Compound & Symmetry & System & Functional & Remark & Principal ¹³C hyperfine coupling constant of smallest magnitude [MHz] & ¹³C hyperfine principal value A2 (intermediate in magnitude) [MHz] & Largest-magnitude principal component of the carbon-13 HFC tensor [MHz] & Part of the ¹³C hyperfine constant a_iso due to core-electron spin polarization [MHz] \\
\hline
3C-SiC & F-43m & interstitial Si, 3C polytype, charge +3, spin 1/2, about C3v symmetry, nucleus: C with 4 Si at 1.87 to 1.89 Å, 6.45 Å from the atom with the most spin, mean of 6 alike & HSE06 & the cell is far too small for this state & 16.3 & 16.3 & 16.3 & 0.51 \\
diamond (C) & - & substitutional Be dopant, charge -1, spin 1/2, about C3v symmetry, nucleus: C with 4 C at 1.53 to 1.55 Å, 2.41 Å from the atom with the most spin, mean of 3 alike & HSE06 & - & 18.9 & 19.1 & 34.7 & -5.26 \\